Computed values

HSE06 gives h-BN (monolayer, free-standing), defect: Ag_B (remark: such sites, shapes and spins missed their lab check) a d(Ag–N) to the nearest neighbour at q = +1 of 2.10 Å, a Bader charge of the Ag atom in charge state +1 of 0.80 e, an overall spin moment when the charge is 0 of 2 μ_B, a d(Ag–N) to the nearest neighbour at q = 0 of 2.08 Å, a Bader charge of the Ag atom in charge state 0 of 0.78 e and an overall spin moment when the charge is -1 of 1 μ_B. transition-state theory on RPBE//r²SCAN+rVV10 predicts that the etch step *MoF4 + *F → MoF5(g) (the Mo is an adatom, and takes F from the terrace) on Mo(110) at a terrace loading of 3.6 F/nm² (in-plane supercell area: 1.12 nm2) (remark: not checked against measurements; a higher saddle may lie on the way; the products lie above the transition state) has a log10 k for crossing the barrier at 25 °C (k in s⁻¹) of -0.3, a log10 k for crossing the barrier at 250 °C (k in s⁻¹) of 5.2 and a log10 k for crossing the barrier at 600 °C (k in s⁻¹) of 8.1. r²SCAN+rVV10 predicts that Hf-substituted wurtzite AlN (cation-site fraction 6.25%) with compensating cation vacancies (cation-site fraction 2.08%) (zero stress, single Al$_{44}$Hf$_{3}$N$_{48}$ SQS, lowest-energy unconstrained switching path found, 48 f.u. reversed) has a V‡ per cation site of 21.68 Å^3, a c/a ratio in the transition-state geometry of 1.605 and a theoretical bandgap (at the transition state) of 3.07 eV. r²SCAN+rVV10 on rev-vdW-DF2 geometries predicts that an ordered monolayer of the carboxylic acid C13H26O2 (R-COOH → RCOO* + ½ H2, R = dodecyl) on bare Co(0001) (3.81 molecules per nm², 1 per cell) (remark: not checked against measurements; uncertain by about 0.2 μB) has a m$_{spin}$(coated FM slab) − m$_{spin}$(uncoated FM slab) of 0.4 μB per molecule. r2SCAN gives Mo_Rh at the (111) CTB in Rh in Fm$\bar{3}$m, cubic (remark: this method missed its lab check) a Δγ per 1% of sites (dilute random solution estimate) of -8.3 mJ/m². r2SCAN predicts that Ta-site Al in amorphous Ta$_{40}$W$_{35}$Si$_{25}$ (sample mean, one value per site) (remark: not checked against measurements; a learned potential made the glass; only 2 sites gave a value) has a substitution energy with bulk Al and bulk Ta as reference states of 0.49 eV. PBE0-D3(BJ)//ωB97X-D3(BJ) gives the product complex of the gas-phase ligand exchange InCp + AlCl3 → InCl + AlCpCl2 (singlet) (remark: not checked against measurements) a 298 K enthalpy referenced to the isolated reactants of -98.8 kJ mol⁻¹. r2SCAN gives interstitial O near the a-Al$_{2}$O$_{3}$/a-InGaZnO$_{4}$ interface (distance to interface 1 = 2.3 Å, in a-InGaZnO$_{4}$, CN(O) = 2 at q = +2, CN(Ga) = 2 and CN(Zn) = 1 at q = -2) (remark: one site in one model; the glass itself may hold the carrier; includes a wider rearrangement of the stack; the defect moves or rebonds away from this site; the same calculation in HSE06 missed its lab check) an E$_{t}$ − E$_{v}$ (+2/0), a-InGaZnO$_{4}$ of 0.03 eV.